First-principles data

| Formula | Space group | Theory | Remark | ΔH_mix relative to ScIn2N3 (Cc) and ScAl2N3 (Cc) [meV/atom] |
|---|---|---|---|---|
| ScAlInN3 | Cc, No. 9 | DFT-PBEsol | doubtful: it includes the strain energy of another functional's geometry | 23.35 |